First-principles data

At the DFT-PBEsol level, Ir3Mo surface alloy on Ir(111), confined to the top layer (remark: the added element's arrangement is assumed) shows a work function of 5.5 eV.
At the r2SCAN+rVV10//rev-vdW-DF2 level, the (011) surface of HfSi in Pnma (outer planes as cut: Hf2/Si2/Si2/Hf2 at depths of 0.0/0.8/1.5/2.3 Å, axes: 6.9 × 3.8 × 5.2 Å) (remark: not checked against measurements) shows a work function of 3.4 eV.